Computed values

Compound & Space group & Case & Functional & Remark & Result \\
\hline
initially bare MgO(100), then modified (O replaced by 2 F: 2.8 per nm²) & - & recoil ejection of MgF from the surface, kick along the outward normal to the group MgF as a whole with ligands that it shared with its neighbours, which has 3 Mg-F and 1 F-Mg bonds to the surface and whose Mg is outermost, 1.41 nm² cell at 0 K & r2SCAN molecular dynamics & not checked against measurements; it probably comes clear as an ion, and the cost of making it neutral is counted; the threshold for a recoil of one of its atoms alone could be quite different & threshold recoil energy 15.3 eV; ratio of the threshold recoil energy Tth to the fixed-atom removal energy E_rem 1.39 \\
amorphous Ga-Zn oxide (Ga:Zn = 5:1) & - & Zn atom (neighbours O at 1.92, 1.97, 2.03, 2.10 and 2.37 Å; nearest metal Zn at 3.00 Å; 4.25 Å from the defect) at an O vacancy with two H 3.8 and 4.0 Å away (charge +1; as unbonded H and H on metal; the missing O was bonded to 3 Ga; the metals nearest to the vacant site are Ga at 1.7 Å, Ga at 2.1 Å, Ga at 2.5 Å, Ga at 3.0 Å and Ga at 3.4 Å) & r2SCAN & a learned potential made the glass; this form is never the stable one in HSE06 & s-orbital spin population in the atom's PAW sphere 0.001 electrons; l = 1 projected spin population in the atom's PAW augmentation sphere 0.001 electrons; local d spin magnetization in the PAW sphere 0.002 electrons \\
2H-AlN & - & K_Al, N↑ − N↓ equivalent to 0 μB at q = 0 and 1 μB at q = -1 & HSE06 & the spin is unsure; may be a broken-symmetry spin state & mass-weighted displacement ΔQ between charge states 0 and -1 1.87 amu^½ Å; ΔR_max between charge states 0 and -1 0.20 Å \\
theta-Al2O3 & - & (V_Al–N_O) defect complex, charge +3, spin 1/2, on the Al site with 4 O at a mean 1.77 Å and the O site with 3 Al at a mean 1.83 Å, about Cs symmetry, nucleus: O with 1 N at 1.34 Å and 3 Al at 2.15 to 2.17 Å, 1.34 Å from the atom with the most spin & HSE06 & - & local p-channel spin population (PAW-sphere projection) 0.100 electrons \\
wurtzite BeO with 4.17% Mg on the cation sublattice & - & fully relaxed, one Be46Mg2O48 SQS, uniform switching through the layered hexagonal (P6_3/mmc) structure & PBEsol & the same calculation in r2SCAN+rVV10 missed its lab check; real films switch at far lower fields & theoretical intrinsic coercivity from the steepest slope of the polarization-reversal path, forward 47.2 MV/cm; theoretical intrinsic coercivity from the steepest slope of the polarization-reversal path, backward 47.0 MV/cm \\
an extra La atom in amorphous La2Si2O7 & - & mean over cells' lowest sites & r2SCAN & not checked against measurements; a learned potential made the glass & charge-state transition level (+1/+3) referenced to the VBM 3.71 eV \\
reaction MoH2Cp2* → MoH2(cyclo[CCHCHCHCH])(Cp)* + H* on Si-terminated tetragonal MoSi2(112) precovered with 19.4 Mo per nm² & - & cell cross-section 1.65 nm^2 & rev-vdW-DF2 & - & carbon-hydrogen distance in the activated complex (bond being broken) 1.51 Å; magnitude of the TS imaginary frequency with the slab atoms held fixed 1060 cm-1; net Bader charge of the adsorbate at the transition state -2.06 e; zero-point energy correction to the forward activation energy -0.21 eV \\
NbN & P-6m2 & interstitial Mn & optB86b-vdW on r2SCAN geometries & not checked against measurements & Mn defect formation energy (reference: elemental bulk Mn) 6.62 eV \\
R3m InGaZnO4 with 11.1% of the Zn atoms replaced by Ce (1.4×10²¹ cm⁻³) & - & Ga and Zn on separate crystal planes, periodically arranged neutral dopants, cell fixed to the undoped r2SCAN one, spin-orbit interaction omitted & HSE06 on r2SCAN geometries & this method missed its lab check; the Fermi level is uncertain & EF − EV 4.391 eV; absorption-edge blueshift 1.408 eV \\
bond scission SiCl4* → SiCl3* + Cl* on the δ-Ni2Si(100) slab (b < a < c) terminated in Ni and precovered with 22.9 Ni per nm² & - & cell cross-section 1.05 nm^2 & RPBE//rev-vdW-DF2 & the saddle is mainly another motion than the bond's breaking; further bonds break past the saddle; the reactant is unbound in this method, so this means little & transition-state energy relative to the adsorbed reactant 0.26 eV \\
amorphous InGaO_x (In/Ga = 2/1) & - & In atom (bonded to 4 O at 1.99 to 2.20 Å), quenched structure 5, no defects & LAK on r2SCAN geometries & such values missed their lab check, which had only other elements; a learned potential made the glass & C_Q (e²qQ/h) of ¹¹⁵In -345 MHz \\
B4C & Cm & interstitial Mn & DD-RSH-CAM & a lower state may be missing; this method missed its lab check & maximum stable charge state, q_max 2 e \\
monoclinic Ga2O3 & - & (O_i–Zr_Ga) defect complex, minimum-energy configuration at every charge state & DD-r2SCAN & not checked against measurements & relaxation volume in charge state -1 with the Fermi level at the valence band maximum 18.7 Å3; relaxation volume ΔV_rel of the -1 charge state, Fermi energy at the conduction band edge 11.5 Å3; sensitivity of the defect formation energy to biaxial tensile strain in the (001) plane, charge state -1, electron chemical potential at the VBM -340 meV/%; strain derivative of the defect formation energy under uniaxial tension along [100], charge state -1, Fermi level at the VBM -61 meV/% \\
protonolysis reaction Mo(OH)3F3(g) + H2O(g) → Mo(OH)4F2(g) + HF(g) & - & - & transition-state theory with Eckart tunneling on PW6B95-D3(BJ)//ωB97X-D3(BJ) & the same calculation in ωB97M-V missed its lab check on rates & log₁₀ of the second-order rate constant (cm³ molecule⁻¹ s⁻¹) in the infinite-pressure limit at 100 °C -20.6; log₁₀ of the second-order rate constant (cm³ molecule⁻¹ s⁻¹) in the infinite-pressure limit at 200 °C -19.2; log₁₀ of the second-order rate constant (cm³ molecule⁻¹ s⁻¹) in the infinite-pressure limit at 300 °C -18.3; log₁₀ of the second-order rate constant (cm³ molecule⁻¹ s⁻¹) in the infinite-pressure limit at 400 °C -17.6 \\
amorphous InGaO_x (In/Ga = 1/2) & - & Ga atom (bonded to 4 O at 1.82 to 1.88 Å) (the higher in coupling of 2 such), quenched structure 5, no defects & LAK on r2SCAN geometries & such values missed their lab check; a learned potential made the glass; the sign means little, as η is near 1 & C_Q(⁷¹Ga) -7.9 MHz \\
amorphous InGaO_x (In/Ga = 3/1) & - & O atom (bonded to 2 In and 1 Ga; 2.82 Å from the defect) at an O vacancy (charge +2; the missing O was bonded to 3 In; nearest metals In at 2.2 Å, In at 2.3 Å, In at 2.4 Å, Ga at 3.6 Å and Ga at 3.8 Å) & r2SCAN & not checked against measurements; a learned potential made the glass; includes a lasting rearrangement of the glass; without the cell's charged background, about 0.2 eV higher per unit of positive charge; with the core hole its sign may differ & initial-state O 1s core-level binding energy shift relative to the O average in the defect-free film 0.30 eV; defect-induced initial-state shift in the O 1s binding energy of the same atom 0.43 eV \\